Compound  Space group  Functional  Result
orthorhombic NbRh5Ti6  Immm  r²SCAN  N(EF) 0.59 per eV per atom
trigonal ordered Rb1.5K0.5MnCl4  P-3m1  r2SCAN+U+rVV10 shifted to the HSE06 gap  E_onset (direct absorption, α = 1/μm) 5.39 eV; calculated absorption onset relative to the band gap 0.16 eV; E_onset (direct absorption, α = 10/μm) 6.78 eV; α at 589 nm (direct transitions only) 0.00 per μm; theoretical maximum power conversion efficiency of a 0.5 μm thick solar cell from direct absorption 0.0 %